Simulation summary

r2SCAN + transition-state theory with a kT/h prefactor run on V_O defect in the interface region of Al₂O₃ on Ge(001), 6.0 Å into the amorphous Al2O3 from interface 1, the upper (001) face of Ge against Al2O3, total charge +1, reaction: H in the O vacancy → the vacancy + H on a nearby anion (remark: one path at one site in one model; a route with other bond changes is lower; not checked against measurements) finished: log10 kf (kf in s⁻¹, ZPE-corrected) at 125 °C = -24.9, log10 kf (kf in s⁻¹, ZPE-corrected) at 400 °C = -9.2, log10 of the reverse-reaction rate per second with zero-point vibrational energy correction, 125 °C = 4.2, log10 of the reverse-reaction rate per second with zero-point vibrational energy correction, 400 °C = 8.0
optB88-vdW//rev-vdW-DF2 run on the reaction Al(N(CH3)2)2(EtCp)* → Al(N(CH3)2)2* + (EtCp)* on Al/Ru-terminated RuAl(110) (remark: the same calculation in rev-vdW-DF2 missed its lab check; an adsorbate's ring lies on the surface, and has nearly left its metal) finished: activation energy from the adsorbed reactant = 0.80 eV
rev-vdW-DF2 run on RuH2(PF3)4 adsorbed on Ru(0001) precovered with 10.1 H per nm², 1.59 nm² cell (remark: an adsorbed state may be short-lived; it may split as it lands; the search may have missed a lower arrangement of the layer) finished: maximum Ru–P bond distance in the adsorbate = 2.26 angstrom, maximum F–P bond distance in the adsorbate = 1.58 angstrom, length of the Ru–H bond in the adsorbed state = 1.65 angstrom
HSE run on 4H-SiC [P63mc], B on C's site next to Ge on Si's site, 4H polytype, charge 0, spin 1/2, on the hexagonal site of Si and the quasi-cubic site of C, about C1 symmetry, nucleus: Ge with 3 C at 1.94 to 1.99 Å and 1 B at 2.01 Å, part of the defect, 2.01 Å from the atom with the most spin (remark: the isotropic part lacks core polarization) finished: a_iso(⁷³Ge) = -2.01 MHz, ⁷³Ge anisotropic hf coupling A_aniso (A∥ = A_iso + 2A_aniso) = -7.44 MHz